Relaxed structures from a DFT study of interstitial H at the coincidence interface of C54 TiSi2(001) with N-terminated TiN(111)

They can include metastable forms and reference structures, such as a clean host or a free molecule. Learned potentials proposed many of the starting structures, and made any amorphous part.

A slab (HN76Si80Ti97), relaxed in r2SCAN with the first 59 atoms held:
254
Lattice="11.873 4.1324 0 2.3153 12.3972 0 0 0 33.91" pbc="T T F"
Ti 6.746 12.921 12.448
Ti 1.578 0.713 12.522
Ti 6.043 2.951 12.542
Ti 7.681 5.336 12.515
Ti 4.798 5.538 12.549
Ti 12.162 7.48 12.549
Ti 9.275 7.725 12.517
Ti 6.421 7.929 12.505
Ti 3.5 8.15 12.505
Ti 7.993 10.312 12.549
Ti 5.175 10.5 12.481
Ti 3.167 3.127 12.57
Ti 10.599 5.1 12.567
Ti 1.856 5.755 12.616
Ti 10.864 10.109 12.579
Ti 2.295 10.737 12.608
Ti 12.488 12.507 12.615
Ti 9.603 12.75 12.583
Ti 11.27 15.127 12.567
N 4.554 2.164 13.589
N 1.678 2.338 13.645
N 10.671 6.753 13.614
N 7.794 7.007 13.595
N 2.052 7.411 13.627
N 6.182 4.607 13.705
N 6.521 9.55 13.667
N 10.901 11.841 13.749
N 5.36 12.186 13.702
N 9.073 4.479 13.825
N 9.327 9.389 13.814
N 3.772 9.729 13.78
N 8.017 12.063 13.768
N 2.46 12.357 13.805
N 9.78 14.42 13.758
N 12.162 9.112 13.855
N 12.675 14.261 13.866
N 3.288 4.793 14.218
N 4.884 7.175 14.187
Si 6.691 12.444 15.05
Si 4.202 8.616 15.145
Ti 4.228 11.303 15.128
Ti 9.151 11.1 15.164
Ti 4.386 2.995 15.349
Si 9.044 5.598 15.298
Si 4.327 5.831 15.348
Ti 6.818 7.095 15.321
Ti 11.35 15.359 15.311
Si 1.913 1.937 15.376
Si 6.701 4.378 15.406
Ti 11.506 7.205 15.37
Si 9.211 8.439 15.38
Si 6.61 9.917 15.395
Si 11.436 12.152 15.444
Si 13.279 13.705 15.445
Si 9.079 14.273 15.39
Si 11.72 4.642 15.452
Ti 1.909 7.104 15.523
Si 11.635 9.757 15.483
Si 2.072 4.324 15.581
N 0.057 0.026 6.519
N 4.558 2.206 6.512
N 1.672 2.425 6.52
N 9.057 4.37 6.523
N 6.173 4.591 6.523
N 3.288 4.813 6.53
N 10.67 6.77 6.522
N 7.788 6.981 6.512
N 4.9 7.196 6.518
N 2.019 7.417 6.542
N 12.283 9.168 6.538
N 9.409 9.379 6.518
N 6.522 9.592 6.503
N 3.632 9.807 6.517
N 11.026 11.769 6.539
N 8.145 11.99 6.509
N 5.254 12.208 6.5
N 12.634 14.158 6.536
N 9.763 14.379 6.526
Ti 3.053 1.477 7.331
Ti 12.047 5.822 7.35
Ti 9.166 6.039 7.343
Ti 6.284 6.261 7.342
Ti 7.902 8.651 7.332
Ti 5.017 8.867 7.333
Ti 9.516 11.044 7.348
Ti 6.636 11.263 7.318
Ti 3.754 11.476 7.332
Ti 8.251 13.658 7.337
Ti 7.55 3.651 7.351
Ti 4.667 3.87 7.351
Ti 1.787 4.086 7.361
Ti 3.4 6.478 7.363
Ti 10.783 8.431 7.354
Ti 2.137 9.083 7.37
Ti 12.395 10.827 7.383
Ti 11.133 13.433 7.368
Ti 12.748 15.825 7.355
N 1.559 0.751 8.874
N 6.064 2.924 8.876
N 3.172 3.152 8.881
N 10.56 5.099 8.886
N 7.687 5.311 8.88
N 4.787 5.532 8.894
N 1.904 5.752 8.906
N 12.167 7.501 8.886
N 9.288 7.712 8.881
N 6.401 7.917 8.867
N 3.519 8.138 8.886
N 10.9 10.107 8.91
N 8.028 10.32 8.868
N 5.136 10.54 8.858
N 2.256 10.748 8.89
N 12.513 12.495 8.912
N 9.646 12.714 8.892
N 6.759 12.938 8.865
N 11.266 15.103 8.901
Ti 4.561 2.233 10.02
Ti 1.672 2.424 10.042
Ti 9.067 4.372 10.035
Ti 10.676 6.762 10.038
Ti 7.778 6.968 10.023
Ti 4.897 7.191 10.023
Ti 9.405 9.376 10.03
Ti 6.517 9.589 10.017
Ti 3.638 9.8 10.036
Ti 8.146 11.988 10.008
Ti 5.249 12.2 9.986
Ti 9.764 14.391 10.037
Ti 6.175 4.595 10.07
Ti 3.294 4.816 10.069
Ti 2.022 7.401 10.095
Ti 12.289 9.165 10.065
Ti 11.026 11.773 10.091
Ti 2.379 12.409 10.06
Ti 12.65 14.152 10.068
N 6.644 11.252 11.228
N 3.058 1.486 11.259
N 7.57 3.651 11.299
N 4.665 3.881 11.309
N 1.793 4.09 11.321
N 12.067 5.813 11.29
N 9.186 6.041 11.294
N 6.273 6.252 11.291
N 3.397 6.466 11.327
N 10.784 8.451 11.298
N 7.893 8.651 11.267
N 5.026 8.847 11.256
N 2.135 9.081 11.327
N 9.499 11.059 11.323
N 3.772 11.46 11.295
N 11.13 13.45 11.332
N 8.259 13.67 11.264
N 12.772 15.82 11.328
N 12.388 10.828 11.353
Ti 3.098 9.147 17.384
Ti 7.899 9.159 17.43
Si 7.866 11.904 17.409
Ti 5.547 13.337 17.391
Ti 10.288 5.034 17.461
Ti 5.529 5.077 17.504
Si 3.232 6.422 17.541
Si 5.502 7.812 17.491
Si 10.287 10.531 17.517
Si 5.515 10.652 17.455
Si 3.06 11.847 17.451
Ti 10.245 13.296 17.456
Si 12.652 14.767 17.525
Si 5.582 2.344 17.592
Si 0.862 2.351 17.593
Si 7.854 3.641 17.561
Si 3.193 3.659 17.578
Si 7.986 6.449 17.552
Si 10.258 7.74 17.558
Ti 12.712 9.173 17.663
Si 12.588 11.848 17.699
Ti 0.79 0.868 19.606
Si 10.33 6.425 19.64
Si 3.156 7.78 19.632
Si 7.874 7.785 19.616
Ti 5.528 9.212 19.607
Ti 10.315 9.162 19.644
Si 3.2 10.549 19.602
Si 7.949 10.574 19.57
Si 5.483 11.921 19.568
Si 10.259 11.887 19.645
Ti 7.871 13.283 19.646
Si 3.188 2.303 19.684
Si 0.816 3.577 19.745
Si 5.462 3.646 19.717
Si 10.199 3.669 19.66
Ti 3.183 5.046 19.663
Ti 7.884 5.055 19.707
Si 5.533 6.509 19.666
Ti 12.62 13.346 19.685
Si 10.253 14.713 19.692
Si 12.74 10.586 19.783
Si 11.414 5.548 21.71
Si 2.13 8.648 21.677
Si 6.787 8.567 21.743
Si 11.54 8.592 21.73
Si 9.091 9.833 21.738
Ti 6.776 11.25 21.725
Si 4.353 12.598 21.665
Si 6.531 13.848 21.73
Si 2.002 5.422 21.847
Si 6.613 5.808 21.811
Ti 9.09 7.096 21.766
Si 4.363 9.909 21.806
Si 9.133 12.627 21.788
Ti 13.826 15.367 21.755
Ti 6.68 2.993 21.913
Si 9.088 4.395 21.851
Si 4.362 4.559 21.875
Ti 4.303 7.163 21.932
Ti 11.488 11.256 21.892
Si 11.415 14.014 21.861
Ti 1.952 2.86 22.031
Si 4.386 2.888 23.547
Si 1.79 7.122 23.479
Si 11.138 7.034 23.56
Si 11.456 4.149 23.949
Si 6.806 4.682 23.887
Si 9.099 8.561 23.855
Si 11.688 9.743 23.946
Si 6.934 9.841 23.859
Si 1.992 9.907 23.912
Ti 9.391 11.152 23.908
Ti 4.595 11.548 23.872
Si 9.105 13.726 23.926
Si 8.974 5.742 23.981
Ti 6.757 7.281 23.968
Si 4.699 8.883 24.005
Ti 11.351 15.416 24.025
Si 11.571 12.805 24.104
Ti 2.695 4.734 24.277
Si 7.068 12.102 24.619
Si 1.035 2.692 25.127
Si 5.007 5.571 25.416
Ti 3.129 7.553 25.505
Ti 6.028 3.086 25.587
Si 3.624 10.054 25.746
Ti 10.792 8.38 25.836
Si 3.275 12.605 25.841
Ti 10.41 5.186 26.029
Ti 7.563 5.676 26.123
Si 8.102 8.337 26.05
Ti 10.187 13.347 26.167
Ti 12.983 14.581 26.199
Si 8.179 10.784 26.392
Si 10.609 10.776 26.38
Si 12.552 12.12 26.457
Si 8.526 3.409 26.617
H 8.607 14.104 26.794
Si 9.381 7.011 27.439

A slab (HN76Si80Ti97), relaxed in r2SCAN with the first 59 atoms held:
254
Lattice="11.873 4.1324 0 2.3153 12.3972 0 0 0 33.91" pbc="T T F"
Ti 6.746 12.921 12.448
Ti 1.578 0.713 12.522
Ti 6.043 2.951 12.542
Ti 7.681 5.336 12.515
Ti 4.798 5.538 12.549
Ti 12.162 7.48 12.549
Ti 9.275 7.725 12.517
Ti 6.421 7.929 12.505
Ti 3.5 8.15 12.505
Ti 7.993 10.312 12.549
Ti 5.175 10.5 12.481
Ti 3.167 3.127 12.57
Ti 10.599 5.1 12.567
Ti 1.856 5.755 12.616
Ti 10.864 10.109 12.579
Ti 2.295 10.737 12.608
Ti 12.488 12.507 12.615
Ti 9.603 12.75 12.583
Ti 11.27 15.127 12.567
N 4.554 2.164 13.589
N 1.678 2.338 13.645
N 10.671 6.753 13.614
N 7.794 7.007 13.595
N 2.052 7.411 13.627
N 6.182 4.607 13.705
N 6.521 9.55 13.667
N 10.901 11.841 13.749
N 5.36 12.186 13.702
N 9.073 4.479 13.825
N 9.327 9.389 13.814
N 3.772 9.729 13.78
N 8.017 12.063 13.768
N 2.46 12.357 13.805
N 9.78 14.42 13.758
N 12.162 9.112 13.855
N 12.675 14.261 13.866
N 3.288 4.793 14.218
N 4.884 7.175 14.187
Si 6.691 12.444 15.05
Si 4.202 8.616 15.145
Ti 4.228 11.303 15.128
Ti 9.151 11.1 15.164
Ti 4.386 2.995 15.349
Si 9.044 5.598 15.298
Si 4.327 5.831 15.348
Ti 6.818 7.095 15.321
Ti 11.35 15.359 15.311
Si 1.913 1.937 15.376
Si 6.701 4.378 15.406
Ti 11.506 7.205 15.37
Si 9.211 8.439 15.38
Si 6.61 9.917 15.395
Si 11.436 12.152 15.444
Si 13.279 13.705 15.445
Si 9.079 14.273 15.39
Si 11.72 4.642 15.452
Ti 1.909 7.104 15.523
Si 11.635 9.757 15.483
Si 2.072 4.324 15.581
N 0.057 0.026 6.519
N 4.558 2.206 6.512
N 1.672 2.425 6.52
N 9.057 4.37 6.523
N 6.173 4.59 6.523
N 3.288 4.813 6.53
N 10.67 6.77 6.522
N 7.788 6.981 6.512
N 4.901 7.196 6.518
N 2.02 7.417 6.542
N 12.283 9.168 6.538
N 9.409 9.379 6.518
N 6.522 9.592 6.504
N 3.632 9.807 6.517
N 11.026 11.769 6.539
N 8.145 11.99 6.509
N 5.254 12.208 6.5
N 12.634 14.158 6.536
N 9.763 14.379 6.526
Ti 3.053 1.476 7.331
Ti 12.047 5.822 7.35
Ti 9.166 6.039 7.343
Ti 6.284 6.261 7.342
Ti 7.902 8.651 7.332
Ti 5.017 8.867 7.333
Ti 9.516 11.044 7.348
Ti 6.636 11.263 7.318
Ti 3.754 11.476 7.332
Ti 8.251 13.658 7.337
Ti 7.55 3.651 7.351
Ti 4.666 3.869 7.351
Ti 1.787 4.086 7.361
Ti 3.4 6.478 7.363
Ti 10.783 8.431 7.354
Ti 2.137 9.083 7.37
Ti 12.396 10.827 7.383
Ti 11.133 13.433 7.368
Ti 12.748 15.825 7.355
N 1.56 0.751 8.874
N 6.064 2.924 8.876
N 3.172 3.152 8.881
N 10.56 5.099 8.886
N 7.686 5.311 8.88
N 4.786 5.532 8.894
N 1.904 5.752 8.906
N 12.167 7.501 8.886
N 9.288 7.712 8.881
N 6.401 7.917 8.867
N 3.519 8.138 8.885
N 10.9 10.106 8.91
N 8.029 10.32 8.868
N 5.136 10.54 8.857
N 2.256 10.748 8.89
N 12.513 12.495 8.912
N 9.646 12.714 8.892
N 6.759 12.938 8.865
N 11.265 15.103 8.9
Ti 4.561 2.233 10.019
Ti 1.671 2.424 10.043
Ti 9.066 4.371 10.035
Ti 10.677 6.762 10.038
Ti 7.778 6.968 10.024
Ti 4.897 7.191 10.023
Ti 9.405 9.376 10.03
Ti 6.518 9.589 10.017
Ti 3.638 9.8 10.036
Ti 8.145 11.988 10.008
Ti 5.249 12.2 9.986
Ti 9.763 14.391 10.037
Ti 6.174 4.596 10.071
Ti 3.294 4.815 10.069
Ti 2.022 7.401 10.095
Ti 12.288 9.165 10.065
Ti 11.026 11.773 10.091
Ti 2.378 12.409 10.06
Ti 12.65 14.153 10.068
N 6.644 11.252 11.228
N 3.058 1.486 11.259
N 7.57 3.651 11.299
N 4.665 3.881 11.309
N 1.793 4.09 11.32
N 12.067 5.813 11.29
N 9.186 6.041 11.294
N 6.272 6.252 11.291
N 3.397 6.466 11.327
N 10.784 8.451 11.298
N 7.893 8.651 11.267
N 5.026 8.847 11.256
N 2.135 9.08 11.327
N 9.499 11.059 11.322
N 3.772 11.46 11.295
N 11.13 13.45 11.332
N 8.259 13.67 11.264
N 12.772 15.82 11.328
N 12.388 10.828 11.353
Ti 3.102 9.142 17.359
Si 3.082 11.872 17.442
Si 7.86 11.902 17.436
Ti 5.546 13.334 17.42
Ti 10.287 5.046 17.453
Ti 5.528 5.075 17.509
Si 3.234 6.404 17.526
Si 5.506 7.811 17.474
Ti 7.897 9.169 17.451
Si 10.283 10.533 17.529
Si 5.531 10.676 17.476
Ti 10.243 13.296 17.458
Si 12.65 14.777 17.501
Si 0.864 2.348 17.604
Si 5.586 2.335 17.598
Si 3.189 3.639 17.591
Si 7.852 3.643 17.552
Si 7.988 6.459 17.555
Si 10.259 7.748 17.57
Ti 12.718 9.172 17.659
Si 12.582 11.838 17.683
Si 3.203 10.554 19.521
Ti 0.826 0.857 19.629
Si 10.191 3.676 19.618
Si 3.198 7.767 19.59
Si 7.89 7.779 19.64
Ti 5.547 9.194 19.588
Si 7.916 10.596 19.635
Ti 12.616 13.354 19.637
Si 0.83 3.585 19.737
Si 5.458 3.636 19.715
Ti 3.191 5.048 19.662
Ti 7.888 5.056 19.703
Si 10.341 6.426 19.654
Si 5.535 6.514 19.681
Ti 10.3 9.175 19.663
Si 5.483 11.916 19.667
Si 10.235 11.897 19.657
Ti 7.865 13.292 19.679
Si 10.23 14.722 19.679
Si 3.219 2.273 19.75
Si 12.754 10.59 19.767
Si 2.141 8.646 21.565
Si 11.425 5.5 21.71
Si 11.569 8.606 21.706
Si 4.316 9.962 21.656
Ti 13.79 15.347 21.664
Si 9.125 4.398 21.819
Si 2.023 5.481 21.836
Si 6.65 5.849 21.801
Ti 9.128 7.126 21.803
Si 6.808 8.552 21.751
Si 9.101 9.844 21.8
Si 4.282 12.507 21.819
Si 9.084 12.578 21.809
Si 11.412 14.029 21.812
Ti 6.678 3.016 21.907
Si 4.338 4.54 21.903
Ti 6.711 11.17 21.929
Ti 11.522 11.266 21.861
Si 6.579 13.752 21.854
Ti 1.952 2.859 21.991
Ti 4.327 7.177 22.043
Si 1.87 7.26 23.439
Si 11.353 7.029 23.485
Si 4.125 2.888 23.655
Si 2.108 9.863 23.75
Si 6.854 4.675 23.816
Si 5.279 9.517 23.824
Si 9.355 13.792 23.843
Si 9.298 8.59 23.937
Si 11.869 9.729 23.932
Si 9.044 5.717 23.996
Ti 6.903 7.377 24.035
Ti 9.59 11.191 23.951
Si 11.699 12.829 24.005
Ti 11.442 15.422 24.004
Si 13.964 16.393 24.006
Ti 5.439 12.76 24.151
Ti 2.738 5.035 24.284
Si 7.447 10.093 24.616
Si 1.75 2.687 24.669
Si 4.991 5.961 25.024
Ti 3.467 8.103 25.179
Si 3.817 10.665 25.418
Ti 5.935 3.069 25.486
Si 7.766 12.886 25.504
Ti 11.343 8.103 25.803
Si 1.058 0.608 25.886
Si 8.838 7.388 25.933
Ti 10.35 4.978 26.041
Ti 7.443 5.326 26.098
Ti 10.349 13.079 26.074
Ti 13.103 14.424 26.062
Si 10.964 10.539 26.288
Si 12.878 11.973 26.277
Si 8.585 3.131 26.62
Si 8.594 10.96 26.616
H 6.049 4.322 26.831
Si 10.156 6.858 27.698

A slab (HN76Si80Ti97), relaxed in r2SCAN with the first 59 atoms held:
254
Lattice="11.873 4.1324 0 2.3153 12.3972 0 0 0 33.91" pbc="T T F"
Ti 6.746 12.921 12.448
Ti 1.578 0.713 12.522
Ti 6.043 2.951 12.542
Ti 7.681 5.336 12.515
Ti 4.798 5.538 12.549
Ti 12.162 7.48 12.549
Ti 9.275 7.725 12.517
Ti 6.421 7.929 12.505
Ti 3.5 8.15 12.505
Ti 7.993 10.312 12.549
Ti 5.175 10.5 12.481
Ti 3.167 3.127 12.57
Ti 10.599 5.1 12.567
Ti 1.856 5.755 12.616
Ti 10.864 10.109 12.579
Ti 2.295 10.737 12.608
Ti 12.488 12.507 12.615
Ti 9.603 12.75 12.583
Ti 11.27 15.127 12.567
N 4.554 2.164 13.589
N 1.678 2.338 13.645
N 10.671 6.753 13.614
N 7.794 7.007 13.595
N 2.052 7.411 13.627
N 6.182 4.607 13.705
N 6.521 9.55 13.667
N 10.901 11.841 13.749
N 5.36 12.186 13.702
N 9.073 4.479 13.825
N 9.327 9.389 13.814
N 3.772 9.729 13.78
N 8.017 12.063 13.768
N 2.46 12.357 13.805
N 9.78 14.42 13.758
N 12.162 9.112 13.855
N 12.675 14.261 13.866
N 3.288 4.793 14.218
N 4.884 7.175 14.187
Si 6.691 12.444 15.05
Si 4.202 8.616 15.145
Ti 4.228 11.303 15.128
Ti 9.151 11.1 15.164
Ti 4.386 2.995 15.349
Si 9.044 5.598 15.298
Si 4.327 5.831 15.348
Ti 6.818 7.095 15.321
Ti 11.35 15.359 15.311
Si 1.913 1.937 15.376
Si 6.701 4.378 15.406
Ti 11.506 7.205 15.37
Si 9.211 8.439 15.38
Si 6.61 9.917 15.395
Si 11.436 12.152 15.444
Si 13.279 13.705 15.445
Si 9.079 14.273 15.39
Si 11.72 4.642 15.452
Ti 1.909 7.104 15.523
Si 11.635 9.757 15.483
Si 2.072 4.324 15.581
N 0.057 0.026 6.519
N 4.558 2.206 6.512
N 1.672 2.425 6.52
N 9.057 4.37 6.523
N 6.173 4.59 6.523
N 3.288 4.813 6.53
N 10.67 6.77 6.522
N 7.788 6.981 6.512
N 4.901 7.196 6.518
N 2.02 7.417 6.542
N 12.283 9.168 6.538
N 9.409 9.379 6.518
N 6.522 9.592 6.503
N 3.632 9.807 6.517
N 11.026 11.769 6.539
N 8.145 11.99 6.509
N 5.254 12.208 6.5
N 12.634 14.158 6.536
N 9.763 14.379 6.526
Ti 3.053 1.476 7.331
Ti 12.047 5.822 7.35
Ti 9.166 6.039 7.343
Ti 6.284 6.261 7.342
Ti 7.902 8.651 7.332
Ti 5.017 8.867 7.332
Ti 9.516 11.044 7.348
Ti 6.636 11.263 7.318
Ti 3.754 11.476 7.332
Ti 8.251 13.658 7.337
Ti 7.55 3.651 7.351
Ti 4.666 3.869 7.351
Ti 1.787 4.086 7.361
Ti 3.4 6.478 7.363
Ti 10.783 8.431 7.354
Ti 2.137 9.083 7.37
Ti 12.395 10.827 7.383
Ti 11.133 13.433 7.368
Ti 12.748 15.825 7.355
N 1.56 0.751 8.874
N 6.064 2.924 8.876
N 3.172 3.152 8.881
N 10.56 5.099 8.886
N 7.687 5.312 8.88
N 4.786 5.532 8.894
N 1.904 5.752 8.906
N 12.167 7.501 8.886
N 9.288 7.712 8.881
N 6.401 7.917 8.867
N 3.519 8.138 8.885
N 10.9 10.106 8.91
N 8.029 10.32 8.867
N 5.136 10.54 8.858
N 2.256 10.748 8.889
N 12.513 12.495 8.912
N 9.646 12.714 8.892
N 6.759 12.938 8.865
N 11.265 15.103 8.9
Ti 4.561 2.233 10.019
Ti 1.671 2.424 10.043
Ti 9.066 4.371 10.034
Ti 10.677 6.762 10.038
Ti 7.777 6.968 10.023
Ti 4.896 7.192 10.023
Ti 9.405 9.376 10.03
Ti 6.517 9.589 10.017
Ti 3.638 9.8 10.036
Ti 8.145 11.987 10.008
Ti 5.249 12.2 9.986
Ti 9.763 14.39 10.037
Ti 6.174 4.595 10.071
Ti 3.294 4.815 10.069
Ti 2.022 7.401 10.095
Ti 12.288 9.164 10.065
Ti 11.026 11.773 10.091
Ti 2.378 12.409 10.06
Ti 12.65 14.153 10.068
N 6.644 11.252 11.228
N 3.058 1.486 11.259
N 7.57 3.651 11.299
N 4.665 3.881 11.309
N 1.793 4.09 11.32
N 12.067 5.813 11.29
N 9.186 6.041 11.294
N 6.273 6.252 11.291
N 3.397 6.466 11.327
N 10.784 8.45 11.298
N 7.893 8.651 11.267
N 5.026 8.847 11.255
N 2.135 9.08 11.327
N 9.499 11.059 11.322
N 3.772 11.46 11.295
N 11.13 13.45 11.332
N 8.259 13.67 11.264
N 12.772 15.82 11.327
N 12.388 10.828 11.353
Ti 3.1 9.151 17.358
Ti 7.897 9.168 17.45
Si 3.088 11.893 17.448
Si 7.865 11.907 17.425
Ti 5.548 13.333 17.427
Ti 10.283 5.044 17.452
Ti 5.526 5.065 17.504
Si 3.228 6.403 17.524
Si 7.986 6.449 17.546
Si 5.504 7.807 17.468
Si 10.285 10.538 17.537
Si 5.532 10.688 17.475
Ti 10.243 13.294 17.46
Si 12.651 14.779 17.504
Si 0.868 2.34 17.621
Si 5.586 2.329 17.597
Si 3.185 3.633 17.593
Si 7.85 3.64 17.554
Si 10.261 7.739 17.565
Ti 12.715 9.167 17.657
Si 12.58 11.838 17.683
Si 3.182 10.575 19.51
Si 10.183 3.681 19.619
Si 5.552 6.5 19.649
Si 3.177 7.783 19.576
Si 7.927 7.785 19.626
Ti 5.535 9.195 19.567
Si 7.89 10.59 19.633
Ti 12.606 13.352 19.641
Ti 0.833 0.862 19.668
Si 5.469 3.621 19.711
Ti 3.193 5.052 19.657
Ti 7.89 5.054 19.698
Si 10.332 6.421 19.657
Ti 10.332 9.148 19.657
Si 5.476 11.914 19.695
Si 10.24 11.905 19.659
Ti 7.874 13.287 19.677
Si 10.239 14.724 19.688
Si 3.219 2.265 19.754
Si 0.837 3.59 19.752
Si 12.748 10.582 19.768
Si 2.132 8.663 21.578
Si 4.29 9.994 21.631
Si 9.226 10.007 21.647
Si 11.415 5.568 21.739
Si 6.678 8.392 21.658
Ti 13.784 15.37 21.66
Si 9.13 4.422 21.823
Si 1.99 5.495 21.83
Si 6.597 5.717 21.813
Ti 9.113 7.166 21.81
Si 11.567 8.557 21.761
Si 9.075 12.61 21.845
Si 6.582 13.723 21.844
Si 11.413 14.007 21.833
Ti 6.693 2.997 21.93
Si 4.319 4.552 21.876
Ti 4.297 7.178 21.898
Ti 11.524 11.25 21.874
Si 4.285 12.509 21.918
Ti 1.96 2.875 22.013
Ti 6.713 11.117 21.995
Si 1.867 7.262 23.439
Si 8.145 9.122 23.454
Si 4.269 2.929 23.599
Si 11.522 6.96 23.684
Si 5.065 9.201 23.651
Si 2.122 9.895 23.772
Si 11.582 4.082 23.918
Si 6.865 4.661 23.919
Si 9.019 5.785 23.911
Ti 6.662 7.194 23.941
Si 9.354 13.756 23.916
Si 11.831 9.543 24.015
Ti 9.511 11.155 23.991
Si 11.707 12.782 24.006
Ti 11.454 15.43 24.004
Ti 5.55 12.955 24.215
Ti 2.791 5.064 24.266
Si 1.929 2.711 24.699
Si 6.849 10.876 24.733
Ti 9.694 8.002 25.142
Ti 3.509 8.001 25.279
Ti 6.011 2.997 25.507
Si 5.065 5.559 25.476
Si 3.903 10.523 25.494
Si 7.895 12.82 25.724
Si 1.05 0.437 25.835
Ti 10.447 5.179 25.906
Si 7.373 8.866 25.951
Ti 7.688 5.762 26.116
Ti 10.489 13.168 26.132
Ti 13.103 14.517 26.068
Si 11.065 10.306 26.184
Si 12.863 11.955 26.261
Si 8.531 3.339 26.598
H 9.406 6.663 26.645
Si 8.832 10.704 26.635
Si 5.641 7.465 26.701
